{"formula": "ScPa3N4", "sg": "P4/nmm", "case": "(112) surface", "xc": "r2SCAN", "surface energy σ [J m⁻²]": 1.84}
{"formula": "Ir6BeGa4Al", "sg": "P21", "case": "(230)-oriented surface", "xc": "r2SCAN", "surface energy σ [J m⁻²]": 1.97}
{"formula": "RuOsP4", "sg": "P2/m", "case": "(10-1)-oriented surface", "xc": "r²SCAN+rVV10", "surface energy σ [J m⁻²]": 2.37}
{"formula": "TaFeCo", "sg": "Imma", "case": "(103)-oriented surface", "xc": "r2SCAN", "surface energy σ [J m⁻²]": 2.82}
{"formula": "Ag2Zn3SiO6", "sg": "P31m", "case": "(2-1-12)-oriented surface", "xc": "r2SCAN", "remark": "may be polar", "surface energy σ [J m⁻²]": 0.89}
{"formula": "Ni4PtB2S", "sg": "I4/mcm", "case": "(112)-oriented surface, spin-restricted", "xc": "r2SCAN", "surface energy σ [J m⁻²]": 0.32}
{"formula": "Zr16Si4C5N15", "sg": "P3m1", "case": "(01-13)-oriented surface", "xc": "r2SCAN", "surface energy σ [J m⁻²]": 2.36}
{"formula": "Ti6InGa", "sg": "P-6m2", "case": "(10-10) surface", "xc": "r2SCAN", "surface energy σ [J m⁻²]": 1.77}
{"formula": "Hf5Sb3As", "sg": "P63/mcm", "case": "(10-11) surface", "xc": "r2SCAN", "remark": "perhaps lowered by a distortion", "surface energy σ [J m⁻²]": 1.02}
{"formula": "BaAc2GeSe2", "sg": "Pmma", "case": "(001)-oriented surface", "xc": "r²SCAN+rVV10", "surface energy σ [J m⁻²]": 0.78}
{"formula": "WMoO6", "sg": "P21", "case": "(10-1) surface", "xc": "r2SCAN", "surface energy σ [J m⁻²]": 1.18}
{"formula": "SrLaMgTaO6", "sg": "P21", "case": "(110)-oriented surface", "xc": "r2SCAN", "remark": "may be polar", "surface energy σ [J m⁻²]": 1.47}